## Ba₃SiO (Imma), neutral V_Si, 30-atom supercell, elemental reference states
DFT (r2SCAN) results
defect formation enthalpy ΔH_f: 2.35 eV

## ordered Zr₀.₂₅Ti₀.₇₅PtSi (Pm), neutral Zr_Pt (site 2 of 4), 24-atom supercell, elemental reference states
r2SCAN+SOC results
defect formation enthalpy ΔH_f: 2.71 eV

## LiLuS₂ (R3̄m), neutral Oᵢ, 28-atom supercell, elemental reference states
hybrid DFT (HSE06) results
remark: doubtful: it includes the strain energy of another functional's geometry
defect formation enthalpy ΔH_f: -0.61 eV

## ordered AlP₀.₆Sb₀.₄ (Imm2), neutral Al_P (site 2 of 2), 50-atom supercell, elemental reference states
DFT (r2SCAN) results
defect formation enthalpy ΔH_f: 4.00 eV

## MgTiPt₆ (P4/mmm), neutral V_Mg, 32-atom supercell, elemental reference states
SevenNet-l3i5 (machine-learned potential) results
defect formation enthalpy ΔH_f: 2.91 eV

## In5GaAl2As8 (Pm), neutral Al vacancy (site 1 of 2), 32-atom cell, from the pure elements
MACE-MPA-0 (machine-learned potential) results
defect formation enthalpy ΔH_f: 2.82 eV

## La2AgZn4Ge3 (P-4m2), neutral Zn vacancy (site 1 of 3), 30-atom cell, from the pure elements
DFT-PBEsol results
remark: doubtful
defect formation enthalpy ΔH_f: 0.55 eV

## Ag₂Cu₂Al₃ (R3m), neutral V_Al (next to 6 Al and 6 Cu), 28-atom supercell, elemental reference states
r2SCAN+SOC results
remark: doubtful: it includes the strain energy of another functional's geometry
defect formation enthalpy ΔH_f: 1.57 eV

## NaScBi2O6 (R3), neutral Sc-on-Bi antisite (site 2 of 2), 30-atom cell, from the pure elements
r2SCAN+D3(BJ) results
defect formation enthalpy ΔH_f: -6.16 eV

## SnSi4 (Imma), neutral Si interstitial, 50-atom cell, Si-rich
hybrid DFT (HSE06) results
remark: doubtful: it includes the strain energy of another functional's geometry
defect formation enthalpy ΔH_f: 4.00 eV

## AgCuAsO₄ (I4̄), neutral Liᵢ, 28-atom supercell, elemental reference states
MACE-MPA-0 (machine-learned potential) results
defect formation enthalpy ΔH_f: -2.94 eV

## BaCa₂Zn₂Ga₂ (R3̄m), neutral V_Ga, 28-atom supercell, elemental reference states
hybrid DFT (HSE06) results
remark: doubtful: it includes the strain energy of another functional's geometry
defect formation enthalpy ΔH_f: 1.52 eV

## Zn7S6Te (R3m), neutral Te-on-Zn antisite (site 7 of 7), 42-atom cell, from the pure elements
r2SCAN+D3(BJ) results
defect formation enthalpy ΔH_f: 3.26 eV

## ZrPdNiSn (F-43m), neutral Ni-on-Sn antisite, 32-atom cell, from the pure elements
hybrid DFT (HSE06) results
remark: doubtful: it includes the strain energy of another functional's geometry
defect formation enthalpy ΔH_f: 2.06 eV

## Ga₆N₅Sb (Pm), neutral V_N (site 3 of 5), 24-atom supercell, elemental reference states
hybrid DFT (HSE06) results
remark: doubtful: it includes the strain energy of another functional's geometry
defect formation enthalpy ΔH_f: 0.52 eV

## CaMg₂LaAg₄ (R3̄m), neutral V_Ca, 32-atom supercell, elemental reference states
TM results
remark: doubtful: it includes the strain energy of another functional's geometry
defect formation enthalpy ΔH_f: 1.24 eV

## ZrAgCu (P6̄m2), neutral V_Zr, 36-atom supercell, elemental reference states
DFT (r2SCAN) results
defect formation enthalpy ΔH_f: 2.33 eV

## CuMnSnSe₄ (Imma), neutral V_Cu, 28-atom supercell, elemental reference states
DFT (r2SCAN) results
remark: doubtful: it includes the strain energy of another functional's geometry
defect formation enthalpy ΔH_f: 0.45 eV

## In₂BAs₃ (P3m1), neutral V_As (site 5 of 6), 48-atom supercell, elemental reference states
rev-vdW-DF2 results
remark: doubtful: it includes the strain energy of another functional's geometry
defect formation enthalpy ΔH_f: 1.12 eV

## ordered Sn₀.₅Ge₀.₅S₀.₇₅Se₁.₂₅ (P3m1), neutral S_Sn (next to 3 S and 3 Se), 36-atom supercell, elemental reference states
rVV10 results
defect formation enthalpy ΔH_f: 1.93 eV

## Ti2TaMo2 (R-3m), neutral Ta-on-Ti antisite, 35-atom cell, from the pure elements
DFT-PBEsol results
defect formation enthalpy ΔH_f: 0.01 eV

## Ti₃Pd₅ (Ibam), neutral Cᵢ, 32-atom supercell, Pd-rich conditions
vdW-DF3-opt1 results
remark: doubtful: it includes the strain energy of another functional's geometry
defect formation enthalpy ΔH_f: 0.12 eV

## Hf₃SnSSe₇ (P3m1), neutral Sn_Hf (site 3 of 3), 36-atom supercell, elemental reference states
DFT (LDA) results
remark: doubtful: it includes the strain energy of another functional's geometry
defect formation enthalpy ΔH_f: 3.51 eV

## Nb₂V₃Al (R3̄m), neutral Al_Nb, 24-atom supercell, elemental reference states
r2SCAN+rVV10 results
remark: doubtful: it includes the strain energy of another functional's geometry
defect formation enthalpy ΔH_f: 0.42 eV

## BaAuAl₂Ge (I4mm), neutral V_Ge, 25-atom supercell, elemental reference states
hybrid DFT (HSE06) results
remark: doubtful: it includes the strain energy of another functional's geometry
defect formation enthalpy ΔH_f: 2.09 eV

## In₇As₅Sb₂ (Immm), neutral V_In (site 2 of 4), 28-atom supercell, elemental reference states
DFT-PBEsol results
defect formation enthalpy ΔH_f: 1.76 eV

## Cu₇Zn (Fm3̄m), neutral V_Zn, 32-atom supercell, Cu-rich conditions
optB86b-vdW results
remark: doubtful: it includes the strain energy of another functional's geometry
defect formation enthalpy ΔH_f: 1.02 eV

## InB₃N₄ (P3m1), neutral V_N (site 1 of 4), 32-atom supercell, elemental reference states
optB88-vdW results
remark: doubtful: it includes the strain energy of another functional's geometry
defect formation enthalpy ΔH_f: -1.70 eV

## Mg5CuNi2O8 (P4/mmm), neutral Ni vacancy (site 1 of 2), 32-atom cell, from the pure elements
DFT-PBEsol results
remark: doubtful
defect formation enthalpy ΔH_f: 0.06 eV

## Hf₄AuC₂S (P6̄m2), neutral Krᵢ, 32-atom supercell, elemental reference states
DFT-PBEsol results
defect formation enthalpy ΔH_f: 6.29 eV

## Nb2Se3Te (P-6m2), neutral Te-on-Se antisite (site 1 of 3), 36-atom cell, from the pure elements
r2SCAN+D3(BJ) results
defect formation enthalpy ΔH_f: 0.71 eV

## Ir3CuAl4 (P4/mmm), neutral Ir vacancy (site 1 of 2), 32-atom cell, from the pure elements
DFT (r2SCAN) results
defect formation enthalpy ΔH_f: 1.88 eV